crystal, space group, case, functional, remark, work function [eV]
(100) BaSn2Ge2 surface, I4/mmm, 9.8-Å-thick slab, HSE06, -, 3.49
(100) SrIrNiSb2 surface, P4/nmm, 6.8-Å-thick slab, HISS, -, 3.88
(110) HfNiGe surface, F-43m, 6.1-Å-thick slab, r²SCAN, -, 4.21
Ta2MoCrN4, P-6m2, "(11-20) surface, 4.2 Å film", PBEsol, -, 3.87
CaHg, -, "film, in (110) orientation,, film thickness ~10 Å", LDA, "doubtful: the run may have ended in a false, metastable or unconverged electronic or spin state", 3.42
Si4C, R-3m, "(11-20) surface, 7.0 Å film", r²SCAN, -, 4.59
Sn5As4P, I4/mmm, "(110) surface, 11.3 Å film", HSE06, doubtful, 4.56
(101) Rh2NiAl3 surface, P4/mmm, 11.2-Å-thick slab, LDA, -, 4.07
(110) CaLaNiCu surface, Amm2, 7.1-Å-thick slab, PBEsol, -, 3.08
(010) La3Ni3Ge2 surface, Cmcm, 10.3-Å-thick slab, PBEsol, -, 2.44
VPt8, I4/mmm, "(110) surface, 17.6 Å film", WC, -, 5.27
(10-10) CoAuCu4Sn6 surface, P-3m1, 10.6-Å-thick slab, r²SCAN, -, 4.39
PdNi, -, "film, in (11-20) orientation,, film thickness ~8 Å", HSE03, -, 4.47
(001) NbRu6Al5 surface, Immm, 6.4-Å-thick slab, PBEsol, -, 4.74
(100) IrAl3 surface, P4_2/mnm, 16.3-Å-thick slab, PBEsol, -, 4.54
(110) inverse Heusler Fe2CoAl surface, -, 6.0-Å-thick slab, HSE06, -, 4.74